Computed values

According to r2SCAN ΔSCF on r2SCAN+rVV10 geometries, a surface Al atom (bonded to 6 Al, and to F of the adsorbate; 0.4 Å above the adsorbate-free surface's top heavy atom) beside reacted hexafluorobutadiene (split into 2 × F (on Al) and C4F4 (on Al)) on pristine aluminum (111) substrate (coverage 0.91 per nm²) (remark: its lab check passed, but had no case like this; other products may be lower) has an Al 2p3/2 binding energy (referenced to the Fermi level, calibrated to one measured line) of 72.85 eV, an Al 2p3/2 CLS relative to the substrate component of 0.20 eV, an Al 2p3/2 BE shift from the substrate line (initial-state part only) of -0.09 eV and a final-state (screening) contribution to the Al 2p3/2 binding energy shift from the substrate line of 0.29 eV.
At the PBEsol ΔSCF on r2SCAN+rVV10 geometries level, a surface Al atom (bonded to 3 N, and to N of the adsorbate; 0.1 Å above the adsorbate-free surface's top heavy atom) beside reacted HfCp(NMe2)3 (split into C9H17HfN2 (on Al and N) and C2H6N (on Al)) on bare AlN (10-10) substrate (coverage 0.59 per nm²) (remark: its lab check passed, but had no case like this; its calibration, in a metal, may not carry over; other products may be lower) shows an E$_{B}$(Al 2p3/2) (adsorbate-free surface E$_{vac}$ = 0, calibrated to one experimental line) of 77.21 eV.
At the HSE06 ΔSCF on r2SCAN+rVV10 geometries level, an Al atom (bonded to 3 C, and to O of the surface) of intact adsorbed AlMe3 on bare amorphous Al2O3 (coverage 0.90 per nm²) (remark: its lab check passed, but had no case like this; one small patch, and a learned potential made the glass; its calibration, in a metal, may not carry over; at best metastable, as a reacted form is lower) shows an E$_{B}$(Al 2p3/2) (adsorbate-free surface E$_{vac}$ = 0, calibrated to one experimental line) of 78.98 eV.